Computed values

According to r²SCAN+rVV10, CsCo3Ge4 (R-3m) has an incompressibility of 46 GPa.
At the r2SCAN level, BaMn2Co4Ge2 (P4/mmm) shows an incompressibility of 75 GPa.
At the r2SCAN level, Ta2CSe (P-3m1) shows an incompressibility of 72 GPa.
At the r²SCAN+rVV10 level, NaSr2La5Zn16Al8 (P4/mmm) shows an incompressibility of 48 GPa.